Calculated properties

Q: What does r2SCAN give for NiZr₃P₂ in #62?
A: The absorption of a small sphere in water (400 to 700 nm) is 14 μm²/μm³ and the absorption of a small sphere in water (700 to 1350 nm) is 5.3 μm²/μm³.

Task: estimate the r2SCAN result for Ti4Ni3Pd in R-3m.
Answer: absorption of a small sphere in water (400 to 700 nm) 13 μm²/μm³ and absorption of a small sphere in water (700 to 1350 nm) 7.0 μm²/μm³

Task: estimate the r2SCAN result for Ir₂RuTe₆ in #12.
Answer: absorption of a small sphere in water (400 to 700 nm) 8.3 μm²/μm³ and absorption of a small sphere in water (700 to 1350 nm) 2.2 μm²/μm³

Q: What does r2SCAN give for TiIr₂Ge in #139?
A: The absorption of a small sphere in water (400 to 700 nm) is 7.0 μm²/μm³ and the absorption of a small sphere in water (700 to 1350 nm) is 2.9 μm²/μm³.

Task: estimate the r2SCAN result for NiCuAuZn in F-43m.
Answer: absorption of a small sphere in water (400 to 700 nm) 21 μm²/μm³ and absorption of a small sphere in water (700 to 1350 nm) 5.9 μm²/μm³

Task: estimate the r2SCAN result for SnInAu₂ in #59.
Answer: absorption of a small sphere in water (400 to 700 nm) 10 μm²/μm³ and absorption of a small sphere in water (700 to 1350 nm) 2.7 μm²/μm³

Q: What does r2SCAN give for CaPt2Zn5 in Immm?
A: The absorption of a small sphere in water (400 to 700 nm) is 21 μm²/μm³ and the absorption of a small sphere in water (700 to 1350 nm) is 3.6 μm²/μm³.

Task: estimate the r2SCAN result for Al₃ZnAg₂ in #194.
Answer: absorption of a small sphere in water (400 to 700 nm) 6.7 μm²/μm³ and absorption of a small sphere in water (700 to 1350 nm) 1.9 μm²/μm³